DFT results

When titanium silicide (TiSi$_2$) (#70) (C54 cell with b < a < c, fully relaxed shear deformation in the (001)[010] slip system) is calculated with RPBE (remark: the same calculation in r2SCAN missed its lab check; in r2SCAN an instability sets in before the peak), the ideal shear strength (first peak of the true stress) is 19.8 GPa.